Simulation summary

formula	symmetry	system	functional	remark	result
tetragonal titanium trialuminide	#139	bound O–vacancy pair, with the vacancy on the Al site,, energetically preferred Al site, 2 Al and 2 Ti around O, vacancy creation energy counted, O supplied by O₂ gas, removed Al transferred to its elemental reservoir	r²SCAN	not checked against measurements	E_sol (no ZPE) -1.07 eV; heat of solution with zero-point correction -1.05 eV
reaction AlH(hfac)* → Al(hfac)* + H* on Ru(0001)	-	hfac: hexafluoroacetylacetonate	RPBE//rev-vdW-DF2	-	intrinsic activation energy of the surface step, from the adsorbed reactant 0.07 eV
bare Cu(111) surface	-	ordered monolayer of the phosphonic acid C12H27O3P (R-PO(OH)2 → RPO3* + H2, R = dodecyl), 1-molecule cell, 3.64 molecules/nm²	BEEF-vdW on rev-vdW-DF2 geometries	this kind of calculation missed its lab check; such changes were mostly too negative	work function difference (coated minus uncoated) -0.52 eV
amorphous Al2O3 with 7.2 OH per nm²	-	reaction O-H* + Ru(tmm)(CO)3 → O-Ru(CO)3(tmm·H)* (Ru(tmm)(CO)3 = tricarbonyl(trimethylenemethane)ruthenium) at a full inhibitor layer of acetic acid (bound by AcOH + OH* → C2H3O2* + H2O; 5.4 per nm²), 1.11 nm² cell	ωB97M-V//r2SCAN+rVV10	not checked against measurements; a surface atom is drawn up, over an unknown barrier; from a constrained structure, not a true saddle; one patch of a glass that a learned potential made; the reference layer relaxed to a lower form; the slab has a lower form	transition-state energy relative to the separated reactants 3.61 eV; activation barrier relative to the adsorbed state 4.21 eV; shift of the transition-state energy by the inhibitor, inhibited less uninhibited surface, each at its best site 2.96 eV
gaseous Pt(HCOO)(acac)	-	acac: acetylacetonate	ωB97X-D3(BJ)	-	molecular dipole moment 2.95 D
gaseous B(OMe)3	-	name: trimethoxyborane	ωB97X-D3(BJ)	-	zero-point energy 3.650 eV
nitrogen-doped polar orthorhombic HfO₂ (space group Pca2_1), N on 3.12% of anion sites, compensating V_O on 1.56% of O sites	-	unstressed Hf₃₂O₆₁N₂ supercell, single-domain, long axis labelled 1, positive 3 along the polarization relative to the fluorite parent phase	GGA-PBEsol	not checked against measurements	piezoelectric strain coefficient d33 -1.3 pm/V; piezoelectric strain coefficient d31 -2.2 pm/V; piezoelectric strain coefficient d32 -1.8 pm/V; piezoelectric strain coefficient d15 -1.9 pm/V; piezoelectric strain coefficient d24 7.6 pm/V; thin-film piezoelectric coefficient d33,f along c, substrate-clamped -2.63 pm/V
near-interfacial oxygen vacancy in the Si₄O₅N₂/Si(001) system	-	1.5 Å into the a-Si₄O₅N₂ layer from interface 1, bonded to 2 Si, EF at EV(Si), reference: O₂ molecules	HSE	one site in one model; not checked against measurements	formation energy, charge state 0 5.21 eV
amorphous InGaO_x (In/Ga = 1/2)	-	In atom (neighbours O at 2.05, 2.05, 2.22, 2.27 and 2.27 Å; nearest metal Ga at 3.02 Å), quenched, defect-free, sample ID 2	LAK ΔSCF on r2SCAN geometries	not checked against measurements; a learned potential made the glass	XPS chemical shift ΔEb of the In 3d level relative to its mean in the defect-free film 0.17 eV
monoclinic hafnium oxide	-	F(O)–v(O) center, charge-state-specific ground-state geometry	r²SCAN	not checked against measurements	relaxation volume in charge state -1 with the Fermi level at the valence band maximum 1.4 Å^3; defect relaxation volume in charge state -1 at EF = E_CBM 0.6 Å^3; linear strain dependence of the formation energy under in-plane biaxial tension on (001), defect charge -1, Fermi level pinned at the valence band edge -81 meV/%; strain sensitivity of the charged-state formation energy at the VBM, q = -1, uniaxial tensile stress along [100], signed per unit tensile strain -51 meV/%
the reaction N2H4* + Cl* → NH2NH* + HCl* on Rh(111) precovered with 4.0 Cl per nm²	-	1.01 nm² cell	harmonic transition-state theory on RPBE//rev-vdW-DF2	an adsorbed state may be short-lived	base-10 logarithm of the per-site reverse rate constant in s⁻¹ at 300 °C and unit coverages 11.3
a-In–Ga–Zn–O with cation ratio In:Ga:Zn = 1:3:2	-	Ga atom (bonded to 4 O; 3.64 Å from the defect) at interstitial H (charge -1; as H on metal; nearest metals Zn at 1.8 Å, In at 1.8 Å, Ga at 2.6 Å, Zn at 2.9 Å and Zn at 3.0 Å)	LAK on r2SCAN geometries	such values missed their lab check; a learned potential made the glass; usually not the lowest form at this charge	⁷¹Ga NMR quadrupolar coupling parameter C_Q 15.3 MHz